Computed values

r²SCAN run on NiIrTe6 (R-3) finished: interband ε2 (0.5 eV) = 67, interband ε2 (0.75 eV) = 65, interband ε2 (1 eV) = 59, interband ε2 (1.25 eV) = 40, interband ε2 (1.5 eV) = 34, interband ε2 (2 eV) = 25
r²SCAN run on V2IrC (P63/mmc) finished: interband ε2 (0.5 eV) = 65, interband ε2 (0.75 eV) = 45, interband ε2 (1 eV) = 47, interband ε2 (1.25 eV) = 49, interband ε2 (1.5 eV) = 40, interband ε2 (2 eV) = 47
r²SCAN run on La3Rh2Ga3 (C2/m) finished: interband ε2 (3 eV) = 13, interband ε2 (5 eV) = 8.0
r²SCAN run on TiV5Sn2 (P-4m2) finished: interband ε2 (3 eV) = 18, interband ε2 (5 eV) = 8.3